Formula	Space group	Case	Theory	Remark	Result
CaCd2ZnTe4	R3m	-	r2SCAN	-	m$_{e}$* 0.14 mₑ
Al2 As1 B1 P2	P3m1, trigonal	+0.5% (0001) biaxial strain	r2SCAN	-	cell parameter a 3.729 Å; unit-cell parameter c 9.198 Å; mass per unit volume 3.023 g/cc; avg. NN distance r$_{NN}$ 2.193 Å; min. B–1NN distance 1.969 Å; maximum distance from B to its first-shell neighbors 1.969 Å
Be6ZnS2Se5	R3m	-	r2SCAN	-	mass per unit volume 4.000 g/cc; avg. NN distance r$_{NN}$ 2.196 Å; cell parameter a 3.642 Å; unit-cell parameter c 62.70 Å; average distance from the Be site to its 4 nearest neighbors 2.213 Å
Au1 In2 Ir1 Mg4	P$\bar{6}$m2, hexagonal	-	HSE12s	-	average volume per atom 20.0 A^3/atom
Hf1 Mg1 O6 Sc2	R3, rhombohedral	-	MGGAC	doubtful	m$_{e}$* 2.09 mₑ
MgZnTh2N4	Pmm2	-	HSE06	-	calculated band gap 1.52 eV
Cd1 Ga1 In1 Se2 Te2	C2, monoclinic	-1.2% uniaxial strain parallel to [001]	MACE-MPA-0 (machine-learned potential)	-	average volume per atom 32.4 A^3/atom
Ag1 Al1 In1 La1	F$\bar{4}$3m, cubic	-	PBEsol+D3(BJ)	doubtful: it includes the strain energy of another functional's geometry	E$_{form}$ -0.27 eV per atom
HgZn3S2Se2	Pm	+1% uniaxial strain along [100]	PBEsol	without LO-TO splitting	highest phonon wavenumber at q = 0 (without LO–TO splitting) 317 cm⁻¹
Ge1 N2 Zn1	R3m, rhombohedral	-	RPA@r2SCAN	-	E$_{form}$ -0.11 eV per atom
Au6 Hg2 Pt3 Zn1	Cmm2, orthorhombic	-1% (100) biaxial strain	r2SCAN	-	minimum optical phonon frequency ω$_{min}$ at the Γ point (imaginary modes negative) 40.40 cm⁻¹
Pb1 Sn1 Te2	R3m, rhombohedral	-1.2% uniaxial strain parallel to [1$\bar{1}$00]	TASK	-	calculated E$_{g}$ (direct) 1.595 eV